1. tetragonal Hf0.5Zr0.5O2 in P42/nmc with Mo at 12.5% of the cation sites and cation vacancies at 6.25% of the cation sites for charge neutrality, stress-free, one quasi-random Zr14Hf12Mo4O64 cell: r2SCAN+rVV10 (remark: the tetragonal cell is distorted, and is tetragonal only on average) Born effective charge Z* of Mo (average) 6.39 e, Born effective charge Z* of Hf (average) 5.40 e, Born effective charge Z* of Zr (average) 5.41 e, Born effective charge Z* of O (average) -2.60 e